{"formula": "WCl6/NiAl(110), clean surface", "case": "non-dissociative adsorption, θ = 1.08 nm⁻²", "xc": "rev-vdW-DF2", "remark": "partly dissociated, with a bond stretched by over 18%; at best metastable, as a reacted form is lower in r2SCAN+rVV10", "shortest W_ads–Ni_surf bond distance [Å]": 2.45}
{"formula": "W solute at the (11-21)[1-100] symmetrical tilt grain boundary in hcp Ru", "case": "area per solute atom of 0.84 nm²", "xc": "PBEsol", "remark": "only its sign in r2SCAN was checked against measurements", "Δ(2γ_int) per solute atom in the Rice-Wang model, solute at its most stable site on either fracture surface (negative = embrittling) [eV]": -0.15}
{"formula": "vacancy-compensated Mn-doped Hf0.5Zr0.5O2 (monoclinic, P21/c) with 6.25% Mn on cation sites and 3.12% vacancies on O sites", "case": "zero pressure, one Hf15Zr15Mn2O62 SQS", "xc": "r2SCAN", "remark": "not checked against measurements", "shortest axis of the pseudocubic unit cell [Å]": 5.141, "intermediate pseudo-cubic cell parameter [Å]": 5.197, "long-axis lattice parameter of the pseudocubic cell [Å]": 5.311}
{"formula": "Ta2AlC", "sg": "P63/mmc", "case": "Co migration by the vacancy mechanism, on Al's site, paired with a vacancy of Al", "xc": "optB86b-vdW on r2SCAN geometries", "remark": "the same calculation in r2SCAN missed its lab check; a lower path may be missing; diffusion in real samples may be far faster", "Q with thermal equilibrium vacancies (relative to bulk Al) [eV]": 3.69}
{"formula": "Pt2LuSi2", "sg": "I4/mmm, No. 139", "case": "crystal structure from r2SCAN", "xc": "HSE06 + Boltzmann transport with a constant mean free path", "remark": "the same calculation in r2SCAN missed its lab check", "n_H(295 K) from the magnitude of the mean Hall coefficient [×10²² cm⁻³]": 4.03, "μ_Hall/ℓ (T = 295 K, MFP ℓ in nm) [cm2/V·s]": 1.37}
{"formula": "aluminum- and gallium-doped Pca2_1 ZrO2 with the two dopants on 3.12% and 3.12% of the cation sites respectively and 1.56% of the O sites vacant for charge compensation", "case": "at zero stress, single quasirandom Zr30AlGaO63 supercell without domain walls, tensor axes: 1 long axis, 3 along P (P = 0 in fluorite)", "xc": "HSE06", "remark": "not checked against measurements", "elastic constant C44 [GPa]": 70, "elastic constant C55 [GPa]": 51, "elastic constant C66 [GPa]": 88}
{"formula": "single gas-phase pair of neutral C and Lu atoms", "case": "lowest electronic state found, relative to the separated-atom limit", "xc": "scalar-relativistic CCSD(T)", "remark": "not checked against measurements", "two-body interaction energy at 0.2 Å separation [eV]": 6868.2, "two-body interaction energy at 0.25 Å separation [eV]": 4162.2, "two-body interaction energy at 0.35 Å separation [eV]": 1827.3, "two-body interaction energy at 0.4 Å separation [eV]": 1262.5, "two-body interaction energy at 0.45 Å separation [eV]": 893.1, "two-body interaction energy at 0.5 Å separation [eV]": 647.6}
{"formula": "formation of Ti(CH3)Cl2* and C2H6* from Ti(C2H5)(CH3)Cl2* and H* on Al-terminated γ-TiAl(110)", "xc": "optB88-vdW//rev-vdW-DF2", "remark": "the same calculation in rev-vdW-DF2 missed its lab check; a much lower path may exist", "activation barrier from reactants adsorbed at infinite separation [eV]": 1.37}
{"formula": "theta-Al2O3", "case": "Si_Al-V_O complex, ground-state configuration in each charge state", "xc": "HSE06", "remark": "not checked against measurements", "E_f(strained) − E_f(unstrained) for q = -1 at E_F = E_VBM, hydrostatic ΔV/V_0 = -1.5% [meV]": -5, "E_f(strained) − E_f(unstrained) for q = -1 at E_F = E_VBM, hydrostatic ΔV/V_0 = +1.5% [meV]": -4, "strain-induced shift in formation energy under -2% in-plane biaxial strain on (001), q = -1, E_F = E_VBM [meV]": -61, "strain-induced shift in formation energy under +2% in-plane biaxial strain on (001), q = -1, E_F = E_VBM [meV]": -53, "strain-induced shift in formation energy for charge state q = -1 with E_F at the valence band maximum, uniaxial stress along [100], ε = -1% [meV]": 22, "strain-induced shift in formation energy for charge state q = -1 with E_F at the valence band maximum, uniaxial stress along [100], ε = +1% [meV]": -27}
{"formula": "gaseous MoO(OH)2", "case": "name: dihydroxooxomolybdenum", "xc": "ωB97M-V//ωB97X-D3(BJ)", "remark": "a ground state's spin is unsure", "change in cation energy upon geometry optimization from the neutral structure [eV]": -0.68, "energy of the optimised anion relative to the vertically formed anion [eV]": -0.26}
{"formula": "sublimation of 1/2 mol of solid Mo2Cl10 to give 1 mol of gaseous MoCl5", "case": "molecular crystal, orthorhombic, sp. gr. Pnma, 4 f.u. per unit cell", "xc": "PBE0-D4//rev-vdW-DF2", "remark": "the same calculation in rev-vdW-DF2 missed its lab check on differences between like compounds; the crystal's electronic state is unsure", "magnitude of the static lattice energy (vibrations neglected) [kJ/mol]": 85.7, "heat of sublimation at 298 K [kJ/mol]": 80.9}
{"formula": "reaction intermediate of Al(CH3)3 + AlH3 → AlH(CH3)2 + AlH2(CH3) (ligand exchange, gas phase)", "case": "singlet state, after bond formation but before bond cleavage", "xc": "r2SCAN-D4//ωB97X-D3(BJ)", "remark": "not checked against measurements", "H_rel (298 K, separated reactants as zero) [kJ/mol]": -130.6}
{"formula": "gas-phase dissociation Hf(iPr)Cl3 → HfCl3 + iPr", "xc": "r2SCAN-D4//ωB97X-D3(BJ)", "remark": "not checked against measurements", "bond dissociation energy (BDE) at 0 K [eV]": 2.81}
{"formula": "interstitial H near the interface of pseudomorphic Si0.75Ge0.25 on Si(001)", "case": "in Si0.75Ge0.25, 1.3 Å from interface 1, bonds to 2 Si in charge state +1, to 1 Si in charge state -1", "xc": "TASK", "remark": "one site in one model; a metastable level in HSE06; the same calculation in HSE06 missed its lab check", "energy of the 0/-1 transition level relative to the valence-band edge of Si0.75Ge0.25 [eV]": 0.30}
{"formula": "H transfer from adsorbed CH3CH2CH2 to the Ni/Si-terminated NiSi(010) surface (unit cell with b < a < c) to give CH3CH2CH* and H*", "xc": "harmonic transition-state theory on RPBE//rev-vdW-DF2", "log10(k_1/s⁻¹), forward step, T = 200 °C": 0.2, "log10(k_1/s⁻¹), forward step, T = 300 °C": 2.5, "log10(k_1/s⁻¹), forward step, T = 400 °C": 4.1, "log10 of the reverse rate coefficient in s⁻¹ per surface site at 300 °C, for unit coverages of the reacting species": 1.6}
{"formula": "amorphous WO3 with 4.1 OH per nm² (a model of tungsten's native oxide)", "case": "reaction Hf(NO3)4 → Hf(NO3)3* + NO3*, 1.46 nm² cell", "xc": "HSE06-D3(BJ)//r2SCAN+rVV10", "remark": "r2SCAN+rVV10 missed its lab check on barriers; one patch of a glass that a learned potential made; the saddle covers only part of the step", "reaction barrier from the adsorbed state [eV]": 0.85, "apparent activation energy relative to the separated reactants [eV]": -0.58}
{"formula": "amorphous SiO2 slab terminated with OH at an areal density of 4.1 nm⁻²", "case": "etch step (*O)2SiF2 + HF(g) + iPrOH(g) → (*O)SiF3 + *OH + CH3(CH(CH3)(OH))(g) (HF breaking the Si-O back bond, with iPrOH as the proton's relay; once the site has reacted with 1 HF), Si site with initial bond lengths Si-F 1.57, 1.58 Å and Si-O 1.60, 1.61 Å, breaking the 1.61 Å bond, 1.45 nm² cell", "xc": "r2SCAN+rVV10", "remark": "one patch of a glass that a learned potential made; one site of one small amorphous model; the surface is metastable, as it has a lower form", "vacuum-aligned HOMO level of the starting slab [eV]": -8.03, "lowest unoccupied level of the slab relative to the vacuum level before reaction [eV]": -1.70, "highest occupied orbital energy ε_HOMO of the slab relative to E_vac (post-step, any volatile product removed) [eV]": -8.32, "slab LUMO energy vs. vacuum after reaction, with any gas-phase product removed [eV]": -1.90}
{"formula": "P on an interfacial Ti site (coherent interface, C54 TiSi2(001) / O-terminated α-quartz SiO2(0001))", "case": "a single solute atom per 0.59 nm², 1:1 in-plane cell ratio, misoriented by 0.1°, SiO2 strained -2.9%/-3.4%, shortest axis taken as a and longest as c", "xc": "PBEsol", "remark": "not checked against measurements; an idealized interface, with no sites tried inside the SiO2; the solute relaxes over 1 Å off that site", "E_seg at the most stable segregation site, relative to a substitutional site in bulk TiSi2 (negative if bound) [eV]": -2.10}
{"formula": "O interstitial in amorphous In-Zn-O (In:Zn = 1:5)", "case": "site-averaged, Fermi level at the conduction band minimum (n-type limit), ½O2 reference", "xc": "HISS", "remark": "a learned potential made the glass; not checked against measurements, and a related check on crystals missed", "formation energy at charge 0 [eV]": 0.69, "formation energy at charge -2 [eV]": -1.55}
{"formula": "CH3CNH* on Rh(111)", "xc": "rev-vdW-DF2", "adsorbate net charge from Bader charge analysis [e]": -0.25, "work function shift on adsorption at 1 adsorbate per 1.01 nm² [eV]": -0.86, "wavenumber of the stiffest harmonic adsorbate mode [cm-1]": 3326}
{"formula": "Cu native-oxide surrogate, Cu2O(100) with 5.6 bridging OH per square nanometer", "case": "reaction O-H* + MoCl5 → O-MoCl4* + HCl at a full inhibitor layer of butylphosphonic acid (bound by BuPO3H2 + OH* → PC4H10O3* + H2O; 5.6 per nm²), less one molecule per cell,, lateral cell area: 1.43 nm²", "xc": "optB88-vdW//r2SCAN+rVV10", "remark": "not checked against measurements; a higher saddle may lie on the way; a surface atom is drawn up, over an unknown barrier; an unconfirmed saddle; its electronic state is in doubt; the adsorbed precursor is ionized, so this holds only at about one per cell; the reference layer relaxed to a lower form", "reaction barrier from the adsorbed state [eV]": 1.31}
{"formula": "bare W(110)", "case": "ordered monolayer of the carboxylic acid C3H6O2 (R-COOH → RCOO* + ½ H2, R = ethyl), 4.04 molecules per nm², 2 per cell", "xc": "optB88-vdW on rev-vdW-DF2 geometries", "remark": "not checked against measurements; noisy by about 0.05 eV", "work function of the surface without the monolayer [eV]": 5.07}
{"formula": "diffusion of the interstitial H along the Σ3 (112)[1-10] symmetric tilt grain boundary in CsCl-type RhAl", "xc": "PBEsol", "remark": "not checked against measurements", "ΔE_m ([1-10]) [eV]": 0.85, "ΔE_m ([11-1]) [eV]": 0.95, "migration barrier along the easiest direction, referenced to bulk [eV]": 0.49, "migration barrier in the easiest direction minus the bulk's, plus the segregation energy [eV]": -0.48}
{"formula": "gas-phase dissociative ionization e⁻ + SiPh(OMe)2 → SiPh(OMe) + OCH3⁺ (rearranged) + 2 e⁻", "xc": "PBE0-D3(BJ)//ωB97X-D3(BJ)", "remark": "not checked against measurements", "thermochemical onset at 0 K [eV]": 10.56}